We ran r²SCAN on TbPtSb in F-43m and found that its rms atomic displacement of terbium per Cartesian direction at 0 K is 0.031 angstrom, its rms atomic displacement of platinum per Cartesian direction at 0 K is 0.033 angstrom and its rms atomic displacement of antimony per Cartesian direction at 0 K is 0.034 angstrom.
We ran r2SCAN+rVV10 on GaBr2 in Pnna and found that its rms atomic displacement of gallium per Cartesian direction at 0 K is 0.062 angstrom and its rms atomic displacement of bromine per Cartesian direction at 0 K is 0.058 angstrom.
We ran r²SCAN on K$_{2}$Ti(IO$_{3}$)$_{6}$ in R-3 and found that its rms atomic displacement of potassium per Cartesian direction at 0 K is 0.065 angstrom, its rms atomic displacement of titanium per Cartesian direction at 0 K is 0.043 angstrom, its rms atomic displacement of iodine per Cartesian direction at 0 K is 0.037 angstrom and its rms atomic displacement of oxygen per Cartesian direction at 0 K is 0.066 angstrom.
When Ca$_{9}$O$_{2}$F$_{14}$ in P-3 is calculated with r²SCAN, the rms atomic displacement of calcium per Cartesian direction at 0 K is 0.047 angstrom, the rms atomic displacement of oxygen per Cartesian direction at 0 K is 0.055 angstrom and the rms atomic displacement of fluorine per Cartesian direction at 0 K is 0.064 angstrom.